DFT results

SnCaN₂ (space group I4̄2d, tetragonal) | r2SCAN+rVV10 | formation energy -0.62 eV/atom
In₂AsP (space group I4̄2d, tetragonal) | r2SCAN+rVV10 | formation energy -0.35 eV/atom
Ni₂CoHoB₂ (space group Cmmm, orthorhombic) | r2SCAN | formation energy -0.49 eV/atom
Lu₃GdO₆ (space group R3, rhombohedral) | r2SCAN | formation energy -3.78 eV/atom
MoNi (space group Pmma) | PBEsol | formation energy -0.04 eV/atom
MgMnSe2 (space group P-4m2) | r2SCAN | formation energy -1.20 eV/atom
Al₂Be₃Y₃Si (space group P6̄2m, hexagonal) | r2SCAN | formation energy -0.40 eV/atom
LaAsS (space group Pnma, orthorhombic) | r2SCANh | formation energy -1.96 eV/atom
ReB2-type WB₂ (space group P6₃/mmc, hexagonal) | optB86b-vdW | formation energy -0.37 eV/atom
Al₂CaO₄ (space group P2₁, monoclinic) | r2SCAN | formation energy -3.31 eV/atom; vs experimental value: Al2CaO4 (orthorhombic): formation enthalpy = -2326 kJ/mol
TiSc₄O₈ (space group Amm2, orthorhombic) | r2SCAN | formation energy -3.71 eV/atom
CuGeO3 (space group Pnma) | r2SCAN+U | formation energy -1.36 eV/atom
GaInSb₂ (space group I4̄2d, tetragonal) | r2SCAN | formation energy -0.23 eV/atom
Bi₂PbBa₄ (space group I4̄2d, tetragonal) | r2SCAN | formation energy -0.98 eV/atom
InSnGeTe3 (space group P3m1) | r2SCAN | formation energy -0.20 eV/atom
TcMo₂ (space group I4/mmm, tetragonal) | r2SCAN+rVV10 | formation energy 0.05 eV/atom